TiSn2Pt2Se10 [P3m1], -1.2% uniaxial strain along [1-100]; r2SCAN+rVV10; ⟨ε_⊥⟩ 0.518 %